DFT results

G0W0 from r2SCAN (with r2SCAN's spin-orbit coupling added) gives Li2KAs [No. 59] a theoretical least direct gap by G0W0 with spin-orbit coupling of 1.90 eV and a theoretical excess of the least direct gap over the band gap by G0W0 with spin-orbit coupling of 0.00 eV.

G0W0 from r2SCAN (with r2SCAN's spin-orbit coupling added) predicts that BeGeAsP [Cc] has a theoretical least direct gap by G0W0 with spin-orbit coupling of 1.88 eV and a theoretical excess of the least direct gap over the band gap by G0W0 with spin-orbit coupling of 0.34 eV.

G0W0 from r2SCAN (with r2SCAN's spin-orbit coupling added) gives Pb5Zr2Ti3O15 [Pmm2] a theoretical least direct gap by G0W0 with spin-orbit coupling of 3.80 eV and a theoretical excess of the least direct gap over the band gap by G0W0 with spin-orbit coupling of 0.06 eV.

G0W0 from r2SCAN (with r2SCAN's spin-orbit coupling added) predicts that Aurivillius-phase Ta2Bi2CaO9 [No. 36] has a theoretical least direct gap by G0W0 with spin-orbit coupling of 4.66 eV and a theoretical excess of the least direct gap over the band gap by G0W0 with spin-orbit coupling of 0.03 eV.

G0W0 from r2SCAN (with r2SCAN's spin-orbit coupling added) predicts that AlInO2 [No. 33] has a theoretical least direct gap by G0W0 with spin-orbit coupling of 3.36 eV and a theoretical excess of the least direct gap over the band gap by G0W0 with spin-orbit coupling of 0.54 eV.

G0W0 from r2SCAN (with r2SCAN's spin-orbit coupling added) gives SnHfS3 [No. 62] a theoretical least direct gap by G0W0 with spin-orbit coupling of 1.70 eV and a theoretical excess of the least direct gap over the band gap by G0W0 with spin-orbit coupling of 0.01 eV.

G0W0 from r2SCAN (with r2SCAN's spin-orbit coupling added) gives MgSnP2 [I-42d] a theoretical least direct gap by G0W0 with spin-orbit coupling of 2.28 eV and a theoretical excess of the least direct gap over the band gap by G0W0 with spin-orbit coupling of 0.00 eV.

G0W0 from r2SCAN (with r2SCAN's spin-orbit coupling added) gives LiTlZnSe2 [P3m1] a theoretical least direct gap by G0W0 with spin-orbit coupling of 1.92 eV and a theoretical excess of the least direct gap over the band gap by G0W0 with spin-orbit coupling of 0.04 eV.

G0W0 from r2SCAN (with r2SCAN's spin-orbit coupling added) gives Ta2Sr4O9 [No. 165] a theoretical least direct gap by G0W0 with spin-orbit coupling of 6.32 eV and a theoretical excess of the least direct gap over the band gap by G0W0 with spin-orbit coupling of 0.00 eV.

G0W0 from r2SCAN (with r2SCAN's spin-orbit coupling added) predicts that Ba2Te3 [P-1] has a theoretical least direct gap by G0W0 with spin-orbit coupling of 1.91 eV and a theoretical excess of the least direct gap over the band gap by G0W0 with spin-orbit coupling of 0.00 eV.

G0W0 from r2SCAN (with r2SCAN's spin-orbit coupling added) gives AgZn2GaSe4 [Cm] a theoretical least direct gap by G0W0 with spin-orbit coupling of 1.06 eV and a theoretical excess of the least direct gap over the band gap by G0W0 with spin-orbit coupling of 0.00 eV.

G0W0 from r2SCAN (with r2SCAN's spin-orbit coupling added) gives Pb2HfZrO6 [R3] a theoretical least direct gap by G0W0 with spin-orbit coupling of 4.22 eV and a theoretical excess of the least direct gap over the band gap by G0W0 with spin-orbit coupling of 0.00 eV.